tetragonal VPd7 [No. 139] | MEAM (force field) | atomic volume: 14.6 A^3/atom
monoclinic Cu4TiGeSe6 [No. 8] | DFT (LDA) (remark: doubtful: it includes the strain energy of another functional's geometry) | heat of formation: -0.36 eV/atom
orthorhombic WCo5Pt6(010) slab [No. 65], 17.0-Å-thick slab | r2SCAN+rVV10 | γ_surf: 2.59 J/m2
rhombohedral CoNi2Sn4 [No. 166], Fe_{Ni}, 1 out of 8 | DFT-PBEsol (remark: doubtful) | net spin magnetisation per cell: 1.629 Bohr magnetons
hexagonal Zn4Al3 [No. 176] | DFT-HSE06 | computed electronic band gap: 0.00 eV
trigonal Ca2Pd [No. 157], Ni_{Pd} (site 2 of 2), 1 out of 9 | DFT-PBEsol | energy of substitution: 1.53 eV
tetragonal SrCaTi2O6 [No. 121] | evGW0@r2SCAN | computed electronic band gap: 4.12 eV
tetragonal BaFeP [No. 129] | MACE-MPA-0 (machine-learned potential) | heat of formation: -0.76 eV/atom
Ti5O2, (001) film, about 8 Å thick, with Hf for the outermost Ti | DFT-r2SCAN | computed electronic band gap: 0.00 eV
Fe2Co4CGe2 [I4/mmm], (101) surface, 16.5 Å film | DFT-r2SCAN (remark: doubtful) | workfunction: 4.70 eV
cubic Ti6Ir7Al16 [No. 225], Al_{Ti}[0], pure-element reservoirs, 29-atom supercell | DFT-PBEsol (remark: doubtful: a reported test of magnetic order or of stability may not show what is said of it) | ΔEf: -0.33 eV
monoclinic LiRuO3 [No. 12] | DFT-HSE06 | near-Fermi-level density of states (DOS, window half-width ≈ 0.4 eV): 0.261 states/eV per atom